Computed values

ωB97X-D3(BJ) predicts that the gas-phase reaction MoOF4 + C6H5OH → MoO(OC6H5)F3 + HF (second reactant: a molecular model of a phenolic hydroxyl; surface modeled: an oxidised carbon mask, or a resist) has an activation entropy at 298 K and 1 bar relative to the separated reactants on the singlet surface of -172.3 J/(mol K) and a change in zero-point energy on going from the free reactants to the singlet transition state of -6.3 kJ/mol.
DD-PBE0 on HSE06 geometries predicts that a vacancy of Ge in diamond-cubic Ge (Fd-3m) (at the measured lattice, charge -2, spin 1, about C3v symmetry, nucleus: Ge with 4 Ge at 2.45 to 2.47 Å, 4.27 Å from the atom with the most spin, mean of 6 alike) (remark: the ground state is unsure; probably depends on the cell's size; sensitive to the k-mesh; the isotropic part lacks core polarization) has an isotropic hyperfine coupling A_iso of the ⁷³Ge nucleus of -2.90 MHz and a uniaxial part (A∥ − A_iso)/2 of the Ge-73 hyperfine tensor of -0.99 MHz.
r2SCAN meta-GGA gives an O atom (bonded to 3 In and 1 Zn; 3.65 Å from the defect) at an O vacancy holding one H (charge +1; as H on metal; the missing O was bonded to 3 In and 1 Ga; nearest metals Ga at 2.0 Å, In at 2.3 Å, In at 2.4 Å, In at 2.5 Å and In at 2.9 Å) in amorphous In-Ga-Zn-O (In:Ga:Zn = 3:1:1) (remark: not checked against measurements; a learned potential made the glass; without the cell's charged background, about 0.2 eV higher per unit of positive charge; with the core hole its sign may differ) an O 1s XPS binding energy shift (initial-state approximation) referenced to the mean of all O sites in the defect-free film of 0.13 eV and an initial-state contribution to the O 1s binding energy shift, referenced to the same atom with no defect present of 0.16 eV.
PBEsol ΔSCF on r²SCAN+rVV10 geometries predicts that a C atom (bonded to 3 H and C; C-C 1.53 Å) of intact adsorbed AlEt3 on bare (0001)-oriented ruthenium surface (surface coverage 0.99 nm⁻²) (remark: its lab check passed, but had no case like this; partly dissociated, with a bond stretched by over 18%) has a C 1s binding energy (referenced to the Fermi level, calibrated to one measured line) of 284.37 eV.
RPBE gives an isolated Mo adatom on Cu(111) whose top layer contains Ti at a fraction of 1/4 (remark: not checked against measurements; the added element's arrangement is assumed) a hopping barrier along the easiest diffusion direction of 0.368 eV and a surface exchange barrier of 0.693 eV.
PBE0-D3(BJ)//ωB97X-D3(BJ) gives gaseous SiOI (name: iodooxosilicon) (remark: not checked against measurements) an IP_vert of 9.56 eV, a vertical electron affinity EA_v of 2.62 eV, an EA_adiab of 3.20 eV and a vertical detachment energy of the anion of 3.50 eV.
r2SCAN meta-GGA gives the Al vacancy on Al/Mo-terminated A15 Mo3Al(100) (bulk-terminated, minimum-surface-energy termination) (remark: not checked against measurements; a lower path may exist; may include the magnetism of the slab's underside; uses lower magnetic states in which it wasn't relaxed; this ideal face wouldn't be stable in equilibrium) a Vineyard attempt frequency (along the slower of two perpendicular surface axes) of 290 THz and a magnitude of the saddle's imaginary frequency (along the slower of two perpendicular surface axes) of 1.5 THz.
harmonic transition-state theory on rev-vdW-DF2 gives the reaction Cu(acac)2* → Cu(acac)* + acac* on Al-terminated θ-CuAl2(001) precovered with 1.6 acac per nm² (1.83 nm² cell, acac: acetylacetonate) (remark: this method missed its lab check on clean surfaces' barriers; the barrier may be far too high, as the path may not begin at the reactant's lowest pose; the saddle has no imaginary mode on a rigid slab; the surface itself rearranges; may be too fast, as any rise to the separated fragments isn't counted) a base-10 logarithm of the reaction probability per incident gas molecule at 300 °C, if not blocked by the layer of 0.0.
harmonic transition-state theory on r²SCAN+rVV10//rev-vdW-DF2 predicts that the reaction Ti(N(CH3)2)* + H* → Ti* + HN(CH3)2* on Si-terminated TiSi(210) (axes b < c < a) (remark: the same calculation in rev-vdW-DF2 missed its lab check on barriers; the saddle is only one stage's, and another may be higher; DFT didn't follow the whole path) has a log10 of the forward rate coefficient in s⁻¹ per surface site at 200 °C, for unit coverages of the reactants of -5.8, a log10 of the forward rate coefficient in s⁻¹ per surface site at 300 °C, for unit coverages of the reactants of -2.6, a log10 of the forward rate coefficient in s⁻¹ per surface site at 400 °C, for unit coverages of the reactants of -0.3 and a lg(k_rev/s⁻¹) at 300 °C, site-normalised, unit coverages of 3.3.
r²SCAN+rVV10 predicts that the band of the symmetric Si-Cl stretch of Cl bonded to Si (one mode per cell) at the reacting site after the step SiH2Cl2(g) → SiHCl2* + H* (at neighbouring atoms of two dimers in one row (bare Ge and bare Ge)) on bare Si(001)-2×1 (computational cell 2.4 nm² in area) (remark: the product may have lower forms) has a mean bond distance of the stretching bonds of 2.054 Å, a longitudinal interatomic force constant (Cartesian IFC) of the bond of 14.4 eV/Å² and a relative weight of the specified vibration in the band of 75 %.
r²SCAN+rVV10 gives tetragonal (P42/nmc) ZrO2 with Sc on 12.5% of the cation sites and F on 6.25% of the anion sites (stress-free, one quasi-random Zr28Sc4O60F4 cell) a mass density ρ of 5.814 g cm⁻³ and an effective polar phonon wavenumber of 203 cm^-1.
ωB97M-V//ωB97X-D3(BJ) gives the gas-phase dissociative electron attachment e⁻ + Zr(OtBu)4 → Zr(OtBu)3⁻ + OtBu (remark: not checked against measurements) a reaction threshold energy from thermochemistry at 0 K of 4.72 eV.
PBEsol ΔSCF on r²SCAN+rVV10 geometries predicts that an O atom (in C4H10AlO; bonded to C and Al, and to Al of the surface) of reacted AlMe2(OiPr) (split into C4H10AlO (on Al and Ru) and CH3 (on Ru)) on clean RuAl(110) (surface coverage 1.00 nm⁻²) (remark: not checked against measurements; other products may be lower) has a core-level O 1s binding-energy shift (relative to O bonded to C and Al in gaseous AlMe2(OiPr), after adding the adsorbate-free surface's work function) of -0.49 eV.
r²SCAN+rVV10 gives the reaction Ru(dmbd)(CO)3 → Ru(dmbd)(CO)2* + CO (neutral ligand's displacement; dmbd = 2,3-dimethylbutadiene) on (0001) surface of β-Si3N4 covered by 6.0 NH2 and 6.0 NH per nm² (slab model with a 1.50 nm² lateral cell) a new Ru-N bond length in the product of 2.30 Å.
transition-state theory on ωB97M-V//r²SCAN+rVV10 gives the reaction [C4H11O3Si]* + Mo(CO)6 → [C4H11O3Si]Mo(CO)5* + CO at a full inhibitor layer of butyltrihydroxysilane (bound by Si(nBu)(OH)3 + OH* → SiC4H11O3* + H2O; 3.6 per nm²), less one molecule per cell, on a-Al2O3 with a surface OH coverage of 7.2 per nm² (10 Pa gas pressure, 1.11 nm² cell) (remark: not checked against measurements; one patch of a glass that a learned potential made; the reference layer relaxed to a lower form; the slab has a lower form; with estimated vibrations) a common logarithm of the net per-site reaction rate in s⁻¹ at 150 °C, competition from other reactions ignored of -6.7, a common logarithm of the net per-site reaction rate in s⁻¹ at 250 °C, competition from other reactions ignored of -5.4 and a common logarithm of the net per-site reaction rate in s⁻¹ at 350 °C, competition from other reactions ignored of -4.5.
HSE06 on r²SCAN geometries gives an O atom (bonded to 1 In and 2 Zn; to 2 In and 2 Zn without the defect; 2.52 Å from the defect) at an O vacancy holding one H (charge -1; as H on metal; the missing O was bonded to 1 In, 1 Ga and 2 Zn; nearest metals Ga at 1.9 Å, In at 2.2 Å, Zn at 2.2 Å, Zn at 2.7 Å and Zn at 3.6 Å) in a-InGaZnO4 obtained at a quenching rate of 270 K ps⁻¹ (remark: such values missed their lab check; a learned potential made the glass; it may ionize in a larger cell; metals trap two of the electrons, and in HSE06 such forms are almost never as stable as charge +1) a ¹⁷O quadrupole coupling C_Q (eQV_zz/h) of 4.07 MHz.